With HISS, we obtain for oxygen vacancy in low-density amorphous InGaZnO4 (5.53 g/cm³) (mean over samples) (remark: a learned potential made the glass; not checked against measurements) a CTL (+2/0) depth from the CBM, most stable site at each charge of 0.26 eV.

With DD-PBE0, we obtain for O-site N in amorphous In-Zn mixed oxide ([In]:[Zn] = 5:1) (at an O site originally bonded to In at 2.08 Å, In at 2.13 Å, In at 2.17 Å, In at 2.27 Å) (remark: a learned potential made the glass; not checked against measurements, and a related check on crystals missed; a single hole may be bound too weakly; one site in one model) a (+/0) level's depth below the conduction band minimum of 0.64 eV, a (0/−) level's depth below the conduction band minimum of 1.02 eV, a (+/0) level relative to the valence band maximum of 1.74 eV and a (0/−) level relative to the valence band maximum of 1.36 eV.